Computed values

C₁₅H₂₂N₂ (P2₁) was studied in HSE06, where its calculated least direct gap equals 3.66 eV and its calculated band gap with spin-orbit coupling equals 3.64 eV.

Within r2SCAN, Hf₅N₄ (I4/m) is found to have a calculated band gap with spin-orbit coupling of 0.00 eV.

KLa(NH2)4 (C2/c) was studied in r2SCAN shifted to the HSE06 gap, where its refractive index at long wavelengths equals 1.65, its electronic permittivity equals 2.73, its refractive index at 589 nm equals 1.68, its birefringence at long wavelengths equals 0.035, its birefringence at 589 nm equals 0.045 and its Abbe number equals 31.

RbPuP₂S₇ (P2₁/c) was studied in r2SCAN, where its site moments (Pu) equals 4.80 μB.

ordered BiSI₀.₅Cl₀.₅ (Pmm2) was studied in r2SCAN+rVV10, where its calculated least direct gap with spin-orbit coupling equals 1.14 eV.

Ni₈RuS₈ (Fm3̄m) was studied in r2SCAN, where its colour CIELAB (L*) equals 80, its colour CIELAB (a*) equals -1, its colour CIELAB (b*) equals 0.00 and its colour CIELAB (C*) equals 1.

SrNi₅P₃ (Cmcm) was studied in r2SCAN, where its permittivity at 633 nm (ε1) equals -0.98 and its permittivity at 633 nm (ε2) equals 18.

Within r2SCAN, SrAgZnSn₂ (I4̄m2) is found to have a states at the Fermi level of 0.22 per eV per atom.